Calculated properties

Task: estimate the RPBE//rev-vdW-DF2 result for the reaction RuCl2(CO)3(g) + H2(g) → Ru(s) + 3 CO(g) + 2 HCl(g) (remark: this method missed its lab check, putting depositions too far uphill).
Answer: reaction energy (electronic) 2.06 eV, Gibbs free energy change at 200 °C for gaseous reactants and products each at 1 bar -0.10 eV, Gibbs free energy change at 300 °C for gaseous reactants and products each at 1 bar -0.52 eV and Gibbs free energy change at 400 °C for gaseous reactants and products each at 1 bar -0.92 eV

Q: What does r2SCAN+rVV10//rev-vdW-DF2 give for the reaction 2 Al(CH3)3(g) + MoO2F2(g) → Mo(s) + 2 AlF(g) + 2 CO(g) + 3 H2(g) + 4 CH3(g) (remark: this method missed its lab check, putting depositions too far uphill)?
A: The reaction energy (electronic) is 12.31 eV, the Gibbs free energy change at 200 °C for gaseous reactants and products each at 1 bar is 6.39 eV, the Gibbs free energy change at 300 °C for gaseous reactants and products each at 1 bar is 5.36 eV and the Gibbs free energy change at 400 °C for gaseous reactants and products each at 1 bar is 4.33 eV.